Simulation summary

We ran LAK with a full core hole on r2SCAN geometries on an O atom (neighbours Ga at 1.83 Å (which has 4 O), In at 2.05 Å (5 O), In at 2.18 Å (6 O)) in InGaZnO4 (amorphous, low density, 5.24 g/cm³) (undefected host, quenched structure no. 4, broadening width 1 eV, energies corrected to reproduce the experimental peak in ZnO) (remark: such values missed their lab check; a learned potential made the glass) and found that its O K-edge XANES onset energy at σ = 0.25 Mb is 531.96 eV, its intensity-weighted mean energy of the O K-edge absorption (528–548 eV) is 538.10 eV, its energy of the 1st of 3 peaks in the oxygen K-edge X-ray absorption spectrum is 535.0 eV, its hν at the 2nd of 3 O K-edge absorption maxima is 538.5 eV and its E_peak (O K-edge absorption, peak 3 of 3) is 544.6 eV.